Computed values

[DFT (LDA)] wurtzite boron phosphide in No. 186: hole mass (harmonic mean over directions) = 0.375 m_e
[DFT-PBEsol] La4Zr3O12 in R-3, -1% biaxial strain in the (0001) plane (remark: doubtful): hole mass (harmonic mean over directions) = 1.148 m_e
[PBE+D3(BJ)] Pd₃P₂S₈ (palladium thiophosphate) in No. 164, +1.5% [11̄00] uniaxial strain: hole mass (harmonic mean over directions) = 1.242 m_e, energy relative to the unstrained cell = 0.246 meV/atom, uniaxial stress, positive in tension = 0.292 GPa
[DFT-PBE] SnZrO₃ in No. 221: hole mass (harmonic mean over directions) = 0.391 m_e, shear modulus (Hill average) = 75.08 GPa, Young's modulus (Hill average) = 194.2 GPa, elastic constant C11 = 295.3 GPa, elastic constant C12 = 87.27 GPa
[DFT (LDA)] ScGaAlN3 in P3m1: hole mass (harmonic mean over directions) = 0.762 m_e
[DFT-PBE] Cd2SSe in R3m, +1.5% biaxial strain in the (0001) plane: hole mass (harmonic mean over directions) = 0.231 m_e, energy relative to the unstrained cell = 2.846 meV/atom, mean in-plane stress, positive in tension = 1.239 GPa
[DFT-PBE] Ba₂CaHf₃O₉ in No. 38 (remark: doubtful): hole mass (harmonic mean over directions) = 1.333 m_e
[DFT-PBEsol] Hf₂Zr₃O₁₀ in No. 166, under an applied pressure of 6 GPa: hole mass (harmonic mean over directions) = 0.702 m_e
[PW91] GeSiO3 in Amm2 (remark: doubtful): hole mass (harmonic mean over directions) = 1.364 m_e
[optB88-vdW] W₂Se₃S in No. 8, (100) biaxial strain, ε = +3%: hole mass (harmonic mean over directions) = 0.716 m_e, energy relative to the unstrained cell = 25.17 meV/atom, mean in-plane stress, positive in tension = 6.238 GPa
[DFT-PBEsol] LaYAl2O6 in I-42m, -3.6% uniaxial strain along [100]: hole mass (harmonic mean over directions) = 0.952 m_e, energy relative to the unstrained cell = 14.17 meV/atom, uniaxial stress, positive in tension = -12.27 GPa
[DFT-PBEsol] PbCdSSe in No. 156, -1% [112̄0] uniaxial strain: hole mass (harmonic mean over directions) = 0.487 m_e, energy relative to the unstrained cell = 0.443 meV/atom, uniaxial stress, positive in tension = -0.580 GPa